When ZnNiTiO4 [Imma] (at 300 K) is calculated with r²SCAN+U, the cubic anharmonic force as a percentage of the harmonic force at classical thermal displacements is 17, the percentage contribution of four-phonon processes to the scattering of heat-carrying phonons is 11 and the percentage contribution of tunneling to thermal conductivity is 5.